Simulation summary

Within r2SCAN+rVV10, Pb3STeSe (C2/m) (remark: doubtful: it includes the strain energy of another functional's geometry) is found to have a ΔH_mix relative to Pb3STe2 (P-3m1) and Pb3SSe2 (P-3m1) of 14.64 meV per atom.